Simulation summary

We ran r2SCAN+rVV10 on PdSeS [Cc] and found that its magnetic moment is 0.00 μB per atom.
When tetragonal Rb<sub>2</sub>U<sub>3</sub>O<sub>10</sub> [I4/mmm] is calculated with r2SCAN+U, the E<sub>f</sub> is -2.90 eV atom⁻¹.
When CsCdAuS2 [Cmme] is calculated with HSE, the magnetic moment is 0.00 μB per atom.
When hexagonal Zn2CsF5 [P-62m, no. 189] is calculated with GGA-PBE, the volume per atom is 17.2 Å³/atom.
We ran HSE on monoclinic HoAgSe<sub>2</sub> [P2<sub>1</sub>/c] (remark: 4f levels left out) and found that its calculated direct band gap is 1.68 eV.
We ran r2SCAN+rVV10 on Ni5I2O12 [P1] and found that its largest local moment is 1.63 Bohr magnetons, its net magnetization is 0.35 T and its FM stabilisation energy against the most favourable competing order is -14 meV per magnetic atom.
We ran HSE on orthorhombic UMnCN [Pnma] and found that its calculated bandgap is 0.00 eV.
When rhombohedral Li<sub>2</sub>CoMn<sub>3</sub>O<sub>8</sub> [R3m] is calculated with r²SCAN, the volume per atom is 9.6 Å³/atom.
We ran GGA-PBEsol on CoRhBe2 [Fm-3m] and found that its volume per atom is 9.5 Å³/atom.
When hexagonal RbBeSb [P6<sub>3</sub>/mmc] is calculated with HSE, the calculated bandgap is 1.24 eV.
We ran GGA-PBE on triclinic Y<sub>2</sub>Hf<sub>5</sub>O<sub>13</sub> [P1] and found that its crystal density is 8.73 g/cm³, its formation energy ΔE<sub>cp</sub> relative to the most competing phases is 29 meV per atom and its energy of cohesion is 7.53 eV atom⁻¹.
When orthorhombic BaLu<sub>2</sub>NiO<sub>5</sub> [Immm] is calculated with HSE, the calculated bandgap is 3.67 eV.
When tetragonal BaMn<sub>2</sub>Si<sub>2</sub> [I4/mmm] is calculated with r²SCAN, the magnetic moment is 0.00 μB per atom.
When rhombohedral magnesium hexafluorostannate [R-3] is calculated with a learned potential, Reuss's bound at 300 K, on a structure that the potential relaxed and DFT didn't, the MLIP-predicted bulk modulus (Reuss average) at room temperature is 14.1 GPa.
We ran r2SCAN+rVV10 on B3PS6 [R3] and found that its calculated bandgap is 2.21 eV.
We ran r2SCAN+U on MnPdF4 [Cmmm] and found that its magnetic moment is 1.17 μB per atom.
When cubic Rb<sub>2</sub>CdTcBr<sub>6</sub> [Fm-3m] is calculated with r²SCAN, the magnetic moment is 0.00 μB per atom.
We ran r2SCANh on NaLi3TiO4 [Fmm2] and found that its E<sub>f</sub> is -2.52 eV atom⁻¹.
When hexagonal cesium nickel trifluoride [P6<sub>3</sub>/mmc] is calculated with r2SCAN+U+rVV10 (remark: the magnetic order is undecided), the magnetic moment is 0.40 μB per atom. Experimentally, CsNiF3 (phase not stated) has a saturation moment per atom of 0.12 μB (4.2 K, not the form ordering near 2.7 K).
When Mg3Ti4V2N9 [I41/a] (no spin) is calculated with r²SCAN, the crystal density is 4.87 g/cm³, the energy of cohesion is 5.76 eV atom⁻¹ and the DOS(E<sub>F</sub>) is 0.384 per eV per atom.
When orthorhombic ZnTaWO<sub>6</sub> [Cmmm] is calculated with r²SCAN, the E<sub>f</sub> is -2.42 eV atom⁻¹.
We ran r2SCAN+rVV10 on orthorhombic FeGaN<sub>2</sub> [Pna2<sub>1</sub>] and found that its E<sub>f</sub> is -0.39 eV atom⁻¹.
We ran GGA-PBE on triclinic Cs<sub>5</sub>GdO<sub>3</sub>S [P1] and found that its crystal density is 4.28 g/cm³, its formation energy ΔE<sub>cp</sub> relative to the most competing phases is 56 meV per atom and its energy of cohesion is 3.54 eV atom⁻¹.
When monoclinic Li<sub>5</sub>TiP<sub>3</sub> [C2/c] is calculated with r2SCANh, the calculated direct band gap is 1.56 eV, the crystal density is 1.96 g/cm³ and the formation energy ΔE<sub>cp</sub> relative to the most competing phases is 11 meV per atom.
When tetragonal FeK2RbO5 [I4/mcm, no. 140] is calculated with r²SCAN, the crystal density is 3.17 g/cm³ and the energy of cohesion is 3.78 eV atom⁻¹.
When tetragonal U<sub>3</sub>BC<sub>3</sub> [P4/nmm] is calculated with r²SCAN, the crystal density is 12.97 g/cm³, the formation energy ΔE<sub>cp</sub> relative to the most competing phases is 23 meV per atom, the energy of cohesion is 6.84 eV atom⁻¹ and the DOS(E<sub>F</sub>) is 0.82 per eV per atom.
We ran r²SCAN on CsTc2As2 [I4/mmm] (remark: the magnetic order is undecided) and found that its magnetic moment is 0.23 μB per atom.
When Ca2Lu2O5 [Cmcm] is calculated with r²SCAN, the magnetic moment is 0.00 μB per atom.
When cubic TlCe3N [Pm-3m, no. 221] is calculated with r²SCAN (remark: the magnetic order is undecided), the largest local moment is 0.85 Bohr magnetons, the net magnetization is 0.00 T, the Fermi-level spin polarization magnitude is 0.0 % and the FM stabilisation energy against the most favourable competing order is -1 meV per magnetic atom.
When CsLuTe2 [R-3m] is calculated with r2SCAN+rVV10, the calculated bandgap is 1.53 eV.
When orthorhombic nickel(II) orthosilicate [Cmmm] is calculated with r2SCAN+U, the E<sub>f</sub> is -1.96 eV atom⁻¹. Experimentally, Ni2SiO4 (olivine, Pnma) has a formation enthalpy of -1396.5 kJ/mol (298 K).
When orthorhombic EuHfS<sub>3</sub> [Pnma] is calculated with r2SCAN+U, with Eu²⁺ and U = 5 eV, the electronic band gap from Hubbard-corrected r2SCAN with 4f states included is 1.32 eV.